Computed values

B2 TiCu by DFT-r2SCAN => average DOS within approximately ±0.2 eV of the Fermi level 0.552 states/eV per atom, average v_F 3.982 10⁵ m/s, spin polarization around the Fermi energy -11.45 %, largest on-site spin moment 0.666 Bohr magnetons
Cu by SevenNet-l3i5 (machine-learned potential) => longitudinal sound velocity v_l (polycrystalline) 4.832 km/s, S-wave velocity of the polycrystalline material 2.121 km/s, Debye temperature from elastic constants 313.2 K; vs experimental value: longitudinal speed of sound 4759 m/s (annealed), transverse speed of sound 2270 m/s (298 K, rolled), Debye temperature 310 K (fcc, 298 K)
MgGe2WO5 (P3m1) by vdW-DF-cx => computed VBM–CBM gap 0.00 eV
SrPbTi2O6 (P4mm), P = 7.5 GPa by optB88-vdW => computed E_g^dir 2.008 eV